Calculated properties

[r2SCAN+rVV10] rhombohedral ScAgNa2Cl6 (R3): formation energy per atom = -1.99 eV/atom
[DFT (r2SCAN)] triclinic VNa2OF5 (P1): formation energy per atom = -2.96 eV/atom
[r2SCAN+rVV10] Zn2InSb2 (I4/mmm): formation energy per atom = 0.04 eV/atom
[DFT (r2SCAN)] hexagonal MoZr2B6 (P6/mmm): formation energy per atom = -0.79 eV/atom
[r2SCAN+rVV10] monoclinic CuPbKCl4 (P2_1/m): formation energy per atom = -1.44 eV/atom
[r2SCAN+rVV10] monoclinic CoN2Se2 (C2/m): formation energy per atom = -0.15 eV/atom
[DFT (r2SCAN)] rhombohedral V2Eu2SrO8 (R-3m): formation energy per atom = -3.11 eV/atom
[DFT (r2SCAN)] Na4P4O12·4H2O (P-1): formation energy per atom = -1.89 eV/atom; vs observed: NaH2PO4 (P21/c): formation enthalpy -1536.8 kJ/mol (298 K)
[DFT (r2SCAN)] orthorhombic FeTi3B7 (Cmcm): formation energy per atom = -0.84 eV/atom
[r2SCAN+U] CrSnO2 (R-3m): formation energy per atom = -1.76 eV/atom
[r2SCAN+rVV10] monoclinic Ba6Te3SeBr2 (C2/m): formation energy per atom = -2.10 eV/atom
[DFT (r2SCAN)] tetragonal AuPt2Y2 (P4/mbm): formation energy per atom = -1.17 eV/atom
[DFT (r2SCAN)] tetragonal AlZn2MgBa (I-4m2): formation energy per atom = -0.21 eV/atom
[DFT (r2SCAN)] tetragonal Be2BaAs2 (I4/mmm): formation energy per atom = -0.78 eV/atom
[DFT (r2SCAN)] monoclinic Al3Mg9Ca (C2/m): formation energy per atom = -0.05 eV/atom
[DFT (r2SCAN)] rhombohedral NaV3O14S2 (R32): formation energy per atom = -2.00 eV/atom
[r2SCAN+U] rhombohedral NpLiNa2Br6 (R3): formation energy per atom = -1.83 eV/atom
[DFT (r2SCAN)] monoclinic TlNaKF5 (C2/c): formation energy per atom = -2.51 eV/atom
[r2SCAN+rVV10] rhombohedral AgY2Se (R-3m): formation energy per atom = -1.10 eV/atom
[DFT (r2SCAN)] YCo2CP (Cmcm): formation energy per atom = -0.64 eV/atom
[DFT (r2SCAN)] tetragonal SnRhSbO6 (P4_2nm): formation energy per atom = -1.49 eV/atom
[DFT (r2SCAN)] orthorhombic InNi2Te (Pbcm): formation energy per atom = -0.18 eV/atom
[r2SCAN+rVV10] monoclinic CH4FMgNa3O7P2 (P2_1/m): formation energy per atom = -2.00 eV/atom
[DFT (r2SCAN)] Pd2Cu3Zn4 (C2/m): formation energy per atom = -0.29 eV/atom
[DFT (r2SCAN)] tetragonal Zn4Zr3Sc (P4/mmm): formation energy per atom = -0.34 eV/atom
[DFT (r2SCAN)] Nb2PdSn (P4/mmm): formation energy per atom = -0.29 eV/atom
[DFT (r2SCAN)] Cu6Al5 (Cmmm): formation energy per atom = -0.15 eV/atom
[DFT (r2SCAN)] CeCrOSe2 (C2/m): formation energy per atom = -2.12 eV/atom
[DFT (r2SCAN)] Rb2Cu3F8 (C2/m): formation energy per atom = -2.18 eV/atom
[DFT (r2SCAN)] hexagonal Bi2PdTi6 (P-62m): formation energy per atom = -0.23 eV/atom
[DFT (r2SCAN)] SrNbVO6 (P3): formation energy per atom = -2.94 eV/atom
[DFT (r2SCAN)] cubic Ag7Sc (Fm-3m): formation energy per atom = -0.01 eV/atom